{"formula": "Au5Al3", "sg": "Cmmm", "xc": "DFT-r2SCAN", "E_f [eV per atom]": -0.25}
{"formula": "RbNaSc2S4", "sg": "#187", "xc": "DFT-PBEsol", "E_f [eV per atom]": -1.79}
{"formula": "BaBiSbB2O7", "sg": "#146", "xc": "MACE-MPA-0 (machine-learned potential)", "E_f [eV per atom]": -2.19}
{"formula": "CuCNO", "sg": "#186", "xc": "SevenNet-0 (machine-learned potential)", "E_f [eV per atom]": -0.19}
{"formula": "Fe5B2Si", "sg": "I4/mcm", "xc": "DFT-PBEsol", "E_f [eV per atom]": -0.40}
{"formula": "CVMo", "sg": "#156", "xc": "SCAN", "remark": "doubtful: it includes the strain energy of another functional's geometry", "E_f [eV per atom]": -0.30}
{"formula": "Hf3CrAl2C2", "sg": "P3m1", "xc": "SevenNet-0 (machine-learned potential)", "E_f [eV per atom]": -0.56}
{"formula": "HgCd4S5", "sg": "#82", "xc": "DFT-PBEsol", "E_f [eV per atom]": -0.53}
{"formula": "Mo2RhNi", "sg": "#123", "xc": "DFT-r2SCAN", "E_f [eV per atom]": -0.04}
{"formula": "La2Fe17", "sg": "#166", "xc": "DFT-r2SCAN", "remark": "doubtful: it includes the strain energy of another functional's geometry", "E_f [eV per atom]": 0.15}
{"formula": "W2Te", "sg": "#12", "xc": "PET-OMat-S (machine-learned potential)", "E_f [eV per atom]": 0.29}
{"formula": "MgSc2HfO", "sg": "#123", "xc": "mBEEF", "E_f [eV per atom]": -1.16}
{"formula": "La2PdAuAg4", "sg": "#1", "case": "P1 order with 33% unlike pairs", "xc": "DFT-PBEsol", "E_f [eV per atom]": -0.37}
{"formula": "BaSr4La4", "sg": "#139", "xc": "PBEsol+D3", "remark": "doubtful: it includes the strain energy of another functional's geometry", "E_f [eV per atom]": 0.21}
{"formula": "TaMo2O8", "sg": "#164", "xc": "DFT (LDA)", "remark": "doubtful: it includes the strain energy of another functional's geometry", "E_f [eV per atom]": -2.44}
{"formula": "Nb2NiAl3", "sg": "#194", "xc": "rSCAN", "remark": "doubtful: it includes the strain energy of another functional's geometry", "E_f [eV per atom]": -0.58}